PbCa3Se4 (space group Pmmm, #47) by HSE06 -> magnetic moment 0.0 μB/atom
(100)-oriented Ag2SiTe2Se surface (space group Cmc21, #36) by r2SCAN+rVV10 -> semilocal electron affinity 4.33 eV, semilocal ionisation energy 4.99 eV
(100)-oriented Bi2Ba4O surface (space group I4mm, #107) by DD-RSH-CAM, as a correction to r2SCAN (remark: a learned potential puts a cut that couldn't be used 0.16 J/m² lower) -> electron affinity by DD-RSH-CAM 1.77 eV, ionisation energy by DD-RSH-CAM at the most stable face 2.92 eV
GaIn2TlTe4 (space group I222, #23) by r2SCAN+rVV10 -> volume 31 Å³/atom
(11-20)-oriented MoBi6O12 surface (space group R-3, #148), on: anion by r2SCAN -> adsorption energy of H on an anion -0.11 eV
GaZn2CuTe4 (space group I-42m, #121) by an optimally tuned hybrid with spin-orbit coupling -> computed band gap 1.7 eV
NiScY2 (space group Pnma, #62) by r2SCAN -> formation energy -0.2 eV/atom
AgHg8Zn7O16 (space group P-1) by r2SCANh -> computed band gap 1.5 eV
La2OSe2 (space group P21/c, #14) by r2SCAN -> static permittivity that screens a point charge 20.1
(110)-oriented L21 SnMnNi2 surface by r2SCAN -> adsorption energy of H by r2SCAN -0.67 eV, adsorption energy of O by r2SCAN -0.38 eV, adsorption energy of H less that of O by r2SCAN -0.29 eV
TaCo47Ga16 (space group Fmm2) by r2SCAN -> magnetic moment 1.2 μB/atom
BeZnGe2As4 (space group I-42m), interstitial Ga by the study of a defect (r2SCAN, against HSE06's band edges) -> defect's formation energy in mid-gap, under the growth that favours it 2.91 eV, interstitial's formation energy in mid-gap, from its element 2.41 eV
(10-14)-oriented ThSmN2 surface (space group R-3m, #166) by RPBE -> adsorption energy of H by RPBE -0.10 eV
InAg6Sb (space group Pmm2, #25) by PBEsol -> bulk modulus 102 GPa
SnMgAg2S4 (space group I-4, #82) by r2SCAN+rVV10 -> density 4.29 g/cm³, energy above competing phases 28 meV/atom, cohesive energy 3.64 eV/atom
(130)-oriented ScHgCsTe3 surface (space group Cmcm, #63) by r2SCAN+rVV10 -> surface energy 0.3 J/m2